According to BEEF-vdW, a substitutional Sn impurity at the Mn site (SnMn) in AlCo₂Mn in Fm3̄m (1/8 substitution) has an energy of substitution of 1.0 eV.
According to r2SCAN, a substitutional Sb impurity at the Ag site (SbAg) in delafossite silver indium oxide in R3̄m (1/7 substitution) has an energy of substitution of 0.5 eV.
According to PBEsol, a substitutional Si impurity at the As site (SiAs) (site 2 of 2) in In₄PAs₂Sb in I4̄ (1/8 substitution) has an energy of substitution of 1.3 eV.
According to r2SCAN, Ag substituting for Pt in FrPtF6 in R-3m (1 in 4) has an energy of substitution of 3.1 eV.
At the r2SCAN level, Ni substituting for Cu (site 1 of 2) in Zr2PtPdCu2In2 in P-4m2 (1 in 8) shows an energy of substitution of 0.0 eV.
According to r2SCAN, Ge substituting for Ga in Y2Cu4GaAl3 in P-4m2 (1 in 4) has an energy of substitution of 0.0 eV.
At the PBEsol level, a substitutional Cu impurity at the Ni site (CuNi) in Ga₅Ni in I4/mcm (1/4 substitution) shows an energy of substitution of 1.0 eV.
At the r2SCAN level, a substitutional Ta impurity at the Sc site (TaSc) (site 2 of 2) in In₃Sc₄Mg in Pmma (1/16 substitution) shows an energy of substitution of 1.8 eV.
According to r2SCAN, a substitutional Cu impurity at the Ga site (CuGa) in GaAu₂BaGe in Cmme (1/6 substitution) (remark: doubtful) has an energy of substitution of 0.9 eV.
According to PET-OMat-S (machine-learned potential), a substitutional Ca impurity at the Mg site (CaMg) in CuZr₄Mg in P4/mmm (1/4 substitution) has an energy of substitution of 0.8 eV.
At the PBEsol level, Ni substituting for Zn in ilmenite-type ZnGeO3 in R-3 (1 in 8) shows an energy of substitution of 1.8 eV.
At the HSE06 level, a substitutional Ba impurity at the Sr site (BaSr) (9-fold site) in InAg₂Sr₅ in Fmmm (1/20 substitution) shows an energy of substitution of 0.1 eV.
According to HSE06+D3(BJ), a substitutional Zn impurity at the Al site (ZnAl) in AlBNP in R3m (1/13 substitution) (remark: doubtful: it includes the strain energy of another functional's geometry) has an energy of substitution of 2.5 eV.
At the HSE06 level, a substitutional Y impurity at the K site (YK) in Cu₄KS₃ in P4/mmm (1/4 substitution) (remark: doubtful: it includes the strain energy of another functional's geometry) shows an energy of substitution of -2.2 eV.
At the LDA level, a substitutional Ga impurity at the Hg site (GaHg) (site 3 of 4) in Hg₂CdTe₃ in P3m1 (1/12 substitution) (remark: doubtful: it includes the strain energy of another functional's geometry) shows an energy of substitution of 0.2 eV.
At the PBEsol level, Te substituting for As (site 5 of 6) in Ga4PAs3 in Pm (1 in 12) (remark: doubtful) shows an energy of substitution of 1.0 eV.